- copper cobalt germanide (Cu3Co4Ge2) (P-3m1): HSE06 (remark: doubtful) formation energy -0.03 eV per atom
- intermetallic HfNbCr4 (F-43m), -1.5% (110) biaxial strain: PBEsol frequency of the lowest Γ-point optical mode (negative values denote imaginary frequencies) 173.0 cm^-1
- BaCaS2 (R-3m), +0.8% biaxial strain in the (0001) plane: PBEsol volume 27.1 Å^3/atom
- cesium lead bismuth iodide (CsPbBiI6) (P312): r2SCAN ρ_calc 4.443 g/cc, mean NN distance 3.203 Å, a-axis lattice constant 8.159 Å, c 8.496 Å, ⟨d⟩ from the I site to its 2 NNs 3.172 Å
- intermetallic Ta2Pb (I4/mmm), -1.2% (110) biaxial strain: r2SCAN (remark: without LO-TO splitting) highest Γ-point phonon frequency 168 cm^-1
- Cu2SnSSe2 (Cmc21): PBEsol bulk modulus B0 68 GPa
- hcp Mn (P63/mmc): PBEsol bulk modulus B0 311 GPa; vs measured: Mn (I-43m): bulk modulus = 118 GPa (293 K)
- hafnium zirconium nitride (HfZrN2) (Pmma): PBEsol (remark: without LO-TO splitting) highest Γ-point phonon frequency 653 cm^-1